LAK on r²SCAN geometries predicts that an O atom (bonded to 2 In and 1 Ga at 1.85 to 2.19 Å) (the higher in coupling of 2 such) in amorphous InGaZnO<sub>4</sub> (a-InGaZnO<sub>4</sub>) (quenched sample no. 1, free of defects) (remark: such values missed their lab check; a learned potential made the glass) has a ¹⁷O C_Q of 4.72 MHz. HSE06 (partly with r²SCAN force constants) + T-matrix and Boltzmann transport predicts that Mo<sub>Ge</sub> in Ge (germanium) (charge state 0, 2 unpaired spins, defect concentration 1e20 cm⁻³) (remark: the same calculation in r2SCAN missed its lab check; leaves out scattering by the defect's spin or reorientation; from a small supercell, whose images affect the defect strongly) has a mean defect-induced phonon scattering rate at 0.5 THz of 0.047 ns⁻¹, a mean defect-induced phonon scattering rate at 1 THz of 0.88 ns⁻¹, a mean defect-induced phonon scattering rate at 1.5 THz of 7.5 ns⁻¹, a mean defect-induced phonon scattering rate at 2 THz of 130 ns⁻¹, a mean defect-induced phonon scattering rate at 3 THz of 66 ns⁻¹ and a mean defect-induced phonon scattering rate at 4 THz of 14 ns⁻¹. B2GP-PLYP-D3(BJ)//ωB97X-D3(BJ) gives the process MoO(NH<sub>2</sub>)<sub>2</sub>(g) + e⁻ → Mo(NH<sub>2</sub>)<sub>2</sub>(g) + O⁺(g) + 2e⁻ (remark: not checked against measurements; a ground state's spin is unsure) a thermochemical threshold at 0 K of 20.46 eV. HSE06 predicts that interstitial F in amorphous In-Ga-Zn-O with an In:Ga:Zn atomic ratio of 1:4:1 (fluoride site in the -1 state, F–cation distances 2.06 Å (Ga) and 2.14 Å (In), E<sub>F</sub> at the CB edge, ref. ½F<sub>2</sub>) (remark: a learned potential made the glass; not checked against measurements; one site in one model) has a formation energy in charge state -1 of -3.32 eV. r²SCAN-D4//rev-vdW-DF2 predicts that crystalline Al(C<sub>2</sub>H<sub>7</sub>N)H<sub>3</sub> (C<sub>2</sub>H<sub>7</sub>N SMILES: CNC) (P21/c phase, molecular solid, 4 formula units in each primitive cell) (remark: the same calculation in rev-vdW-DF2 missed its lab check on differences between like compounds) has a ΔE<sub>sub</sub> (static, no vibrations) of 89.3 kJ mol⁻¹, a ΔH<sub>sub</sub>(298 K) of 83.4 kJ mol⁻¹ and a dispersion component (D4) of the static energy of sublimation of 23.9 kJ mol⁻¹. r²SCAN + transition-state theory with a kT/h prefactor predicts that an N dangling bond (backed by two Si and one Ga) near the interface of Si3N4 on the polar faces of Al0.25Ga0.75N (1.5 Å into the amorphous Si3N4 from interface 1, the metal face, (0001), of Al0.25Ga0.75N against Si3N4, total charge 0, reaction: N• + H2 → N-H + H) (remark: one path at one site in one model; the released atom ends up bonded, not free; more than one step, with one saddle converged; not checked against measurements) has a log10(k<sub>rev</sub>/s⁻¹) with zero-point energy correction at 125 °C of -13.1 and a log10(k<sub>rev</sub>/s⁻¹) with zero-point energy correction at 400 °C of -2.2. ωB97M(2) with measured sublimation enthalpies and rev-vdW-DF2's formation energy of the solid predicts that the reaction NbCl5(g) + 2 SiCl4(g) + 13/2 H2(g) → NbSi2(s) + 13 HCl(g) (remark: the same calculation in ωB97M-V missed its lab check) has a 298 K reaction enthalpy of 6.80 eV. rev-vdW-DF2 predicts that CH<sub>3</sub>N(CH<sub>2</sub>)CH<sub>2</sub>CH<sub>2</sub>N(CH<sub>3</sub>)CH<sub>3</sub> on the Ni/Si-terminated (111) surface of NiSi has a Bader charge on the adsorbate (net) of -0.69 e, a work function change upon adsorption at one adsorbate per 1.16 nm² of -1.84 eV and a harmonic ν<sub>max</sub> of the adsorbate of 3039 cm-1.